DFT results

reaction Al(Me-amd)Cl2* → AlCl2* + Me-amd* on Al-terminated RuAl(100), Me-amd: N,N'-dimethylacetamidinate
functional: optB88-vdW//rev-vdW-DF2
remark: the same calculation in rev-vdW-DF2 missed its lab check
forward activation barrier from the adsorbed reactant: 1.45 eV
apparent activation barrier, referenced to the gas-phase reactant: -1.00 eV

intermediate in the aqueous cleavage of the Si-H bond of Si(SiH3)(PH2)(OH)-H (a cluster model of silicon with phosphorus) by HF, 3 further explicit waters, etchant at 1 mol/L, associative path; at this point: adduct
functional: ωB97M-V/SMD//B3LYP-D4
WBI of the Si–H bond to the leaving group: 0.77
IAO partial charge of the central Si: 0.95 e
partial charge on the leaving hydrogen from intrinsic atomic orbital analysis: -0.29 e
Si–F Wiberg index for the newly created bond: 0.36

bond scission in a free Ru(CO)$_2$(PF$_3$) molecule to form Ru(CO)$_2$ and PF$_3$
functional: r2SCAN-D4//ωB97X-D3(BJ)
remark: not checked against measurements
D_0: 1.74 eV

gaseous Mo(C2H4), name: (ethylene)molybdenum
functional: ωB97X-D3(BJ)
q$_{Hirshfeld}$(Mo): 0.34 e
Hirshfeld partial charge on the coordinated ethylene: -0.34 e
Hirshfeld spin on Mo: 3.94
Hirshfeld spin population on the ethylene ligand: 0.06

activated complex in the gas-phase reaction between SiCl(CH$_3$)$_3$ and SiH(OSiH$_3$)$_3$ yielding SiH(CH$_3$)$_3$ and SiCl(OSiH$_3$)$_3$, singlet path; second reactant: a molecular model of a hydride; surface modeled: silica
functional: ωB97X-D3(BJ)
modulus of the imaginary frequency ω‡: 139 cm^-1
d(Si–Si) of the additional bond between the reactants: 3.00 angstrom
Si-Si Mayer index, additional bond between the reaction partners: 0.17
total Hirshfeld charge of the reactant 1 fragment: 0.05 e

Mo (Im$\bar{3}$m), C$_{\mathrm{i}}$, C in its ground-state site, adjacent to 6 Mo, carbon reference state: diamond
functional: PBEsol on rescaled r2SCAN geometries
remark: the same calculation in r2SCAN missed its lab check on heats of solution
dissolution energy neglecting zero-point vibrations: 1.33 eV

amorphous In-Ga-Zn oxide (In:Ga:Zn = 2:1:1), In atom (bonded to 6 O at 2.17 to 2.59 Å), defect-free, quenched sample 7
functional: HSE06 on r2SCAN geometries
remark: such values missed their lab check, which had only other elements; a learned potential made the glass
¹¹⁵In quadrupolar coupling constant C_Q: 173 MHz

pristine Rh(111), C atom (bonded to O and Co, and to Rh of the surface; one of 2 alike) of intact adsorbed dicobalt hexacarbonyl tert-butylacetylene, adsorbate coverage of 1.01 per nm²
functional: r2SCAN+rVV10
remark: at best metastable, as a reacted form is lower
r(C-O): 1.20 angstrom
r(C-Co): 1.92 angstrom
r(C_ads–Rh_surf): 1.93 angstrom
vertical position with respect to the top non-H surface atom prior to adsorption: 1.8 angstrom

Ge (Fd-3m) doped with 1.56 at.% substitutional Bi (6.8×10²⁰ cm⁻³), neutral dopants in a periodic supercell, undoped r2SCAN lattice parameters, without SOC, CBM taken at L
functional: r2SCAN
remark: not checked against measurements
dopant scattering strength for electrons 0.02 eV from the band edge at scattering vector 0.96 Å⁻¹, as rms matrix element times cell volume: 22 eV Å³

gaseous CClBr, name: bromochloromethylene
functional: PBE0-D3(BJ)//ωB97X-D3(BJ)
vertical IE: 9.62 eV
first adiabatic ionization energy: 8.79 eV

tetragonal SnO$_2$ (P42/mnm) with 4.17% of the Sn atoms replaced by P (1.1×10²¹ cm⁻³), periodically doped with neutral impurities, r2SCAN cell parameters from before doping, excluding SOC
functional: LAK on r2SCAN geometries
remark: not checked against measurements
E$_F$ − E$_C$: 1.272 eV

Cu$_2$O(100) with a bridging OH density of 5.6 nm⁻², as a model of the native oxide on Cu, reaction O-H* + Ru(tmm)(CO)3 → O-Ru(CO)3(tmm·H)* (Ru(tmm)(CO)3 = tricarbonyl(trimethylenemethane)ruthenium) at a full inhibitor layer of bis(dimethylamino)dimethylsilane (bound by SiMe2(NMe2)2 + H* → SiC4H12N* + C2H7N; 1.4 per nm²), lateral cell area: 1.43 nm²
functional: r2SCAN+rVV10
remark: not checked against measurements
apparent activation energy relative to the separated reactants: 0.65 eV
reaction barrier from the adsorbed state: 1.36 eV
shift of the transition-state energy by the inhibitor, inhibited less uninhibited surface, each at its best site: 0.46 eV
reaction energy with the products still adsorbed, referenced to the separated reactants: 0.10 eV

zinc-blende SiGe, H$_{\mathrm{i}}$-P$_{\mathrm{Si}}$, an ordered alloy, charge +1, spin 1/2, about C3v symmetry, nucleus: P with 1 H at 1.50 Å and 3 Ge at 2.37 to 2.38 Å, part of the defect, 3.35 Å from the atom with the most spin
functional: HSE06
remark: this charge is never the stable one; the isotropic part lacks core polarization
³¹P HFC A$_{xx}$ (principal value of smallest magnitude): 336 MHz
intermediate-magnitude principal value of the ³¹P hyperfine tensor: 336 MHz
largest-magnitude eigenvalue of A(³¹P): 579 MHz

InAs (F$\bar{4}$3m), substitutional Ca on the In sublattice at an anti-phase boundary on (110), translated along the interface relative to the ideal geometry, total charge -1
functional: r2SCAN
Bader charge of Ca at the site nearest the fault plane: 1.40 e
d$_{min}$(Ca–X) at the site nearest the fault plane, X = any neighboring atom: 2.781 angstrom
Q$_{Bader}$(Ca), far from the fault: 1.43 e
Ca nearest-neighbour distance far from the fault plane: 2.8 angstrom

monoclinic Ga$_2$O$_3$, Mg$_{\mathrm{Ga}}$, charge +1, spin 1, on the Ga site with 6 O at a mean 2.00 Å, about C1 symmetry, nucleus: Ga with 4 O at 1.81 to 1.90 Å, 3.34 Å from the atom with the most spin
functional: r2SCAN on HSE06 geometries
N↑ − N↓ in the atom's Voronoi cell: -0.006 electrons

gas-phase ligand exchange Cu(dmap)2 + BH3 → CuH(dmap) + BH2OCH(CH2N(CH3)2)(CH3), dmap: 1-dimethylamino-2-propoxide
functional: ωB97X-D3(BJ)
transition-state entropy at 298 K and 1 bar (relative to the separated reactants, doublet path, step 2 of 2): -144.5 J/(mol K)
zero-point contribution to the transition-state enthalpy (relative to the separated reactants, doublet path, step 2 of 2): 9.3 kJ/mol

the gas-phase dissociative electron attachment e⁻ + HfMe(OMe) → HfMe + OCH3⁻
functional: ωB97M-V//ωB97X-D3(BJ)
remark: not checked against measurements
E$_{th}$ (thermochemical, 0 K): 3.65 eV

gaseous NHCl⁺, triplet, cation of: chlorohydridonitrogen
functional: ωB97X-D3(BJ)
remark: a ground state's spin is unsure
vibrational zero-point energy: 0.330 eV

amorphous Ta2O5 with 4.7 OH per nm², reaction [C2H5O]* + MoO2Cl2 → Cl* + [C2H5O]MoO2Cl at a full inhibitor layer of ethanol (bound by EtOH + OH* → C2H5O* + H2O; 4.7 per nm²), 1.27 nm² cell, gas at 10 Pa
functional: transition-state theory on rev-vdW-DF2//r2SCAN+rVV10
remark: not checked against measurements; from a constrained structure, not a true saddle; one patch of a glass that a learned potential made; the products lie above the transition state; the slab has a lower form; with estimated vibrations
activation energy of the reaction from the adsorbed state, from the local Arrhenius slope at 400 °C: 0.32 eV
log k (base 10, k in s⁻¹) for the surface reaction from the adsorbed state at 400 °C: 10.8
log10 of the reaction probability at 400 °C: -3.2

Pt (Fm$\bar{3}$m), freestanding 0.68 nm (111) film, 3 monolayers
functional: PBEsol
separation of atomic planes 1 and 2 from the top after relaxation: 2.274 angstrom
separation of atomic planes 2 and 3 from the top after relaxation: 2.274 angstrom

indium gallium oxide (amorphous, 1 In per 1 Ga), In atom (bonded to 5 O; 2.76 Å from the defect) at interstitial H (charge -1; as a hydroxyl; nearest metals Ga at 2.3 Å, In at 2.5 Å, In at 2.8 Å, In at 3.1 Å and In at 3.4 Å)
functional: HSE06 on r2SCAN geometries
remark: such values missed their lab check, which had only other elements; a learned potential made the glass; metals trap two of the electrons, and in HSE06 such forms are almost never as stable as charge +1; includes a lasting rearrangement of the glass
¹¹⁵In quadrupolar coupling constant C_Q: 193 MHz

Si(100)-(2×1):H,NH$_2$ (one of each per dimer, NH$_2$ at the same end of every dimer in a row), band of the Si-N stretch of NH2 bonded to Si (mixed with the motion of the slab's own bonds; 3 modes per cell) at the reacting site before the step N-H* + MoO2Cl2 → N-MoO2Cl* + HCl, lateral cell size 1.2 nm²
functional: PBEsol
remark: not checked against measurements
surface-normal component of the infrared intensity per cell: 30 km/mol

InGaZnO$_4$ (P2/m), Cr$_{\mathrm{Ga}}$, Ga and Zn ordered in rows, charge 0, spin 3/2, about Cs symmetry, nucleus: Ga with 5 O at 1.90 to 2.14 Å, 3.06 Å from the atom with the most spin
functional: r2SCAN on HSE06 geometries
⁶⁹Ga quadrupole coupling constant: 6.77 MHz
N↑ − N↓ in the atom's Voronoi cell: 0.007 electrons

MgCl$_2$ (10$\bar{1}$4), reaction Mg* + 2 Cl* + Hhfac(g) → Mg vacancy + MgCl(hfac)(g) + HCl(g) at a top Mg atom (originally bonded to 5 Cl), lateral cell area of 1.56 nm²
functional: RPBE//r2SCAN+rVV10
remark: r2SCAN+rVV10 missed its lab check on which materials etch
overall reaction energy, normalised to the number of atoms removed: 1.44 eV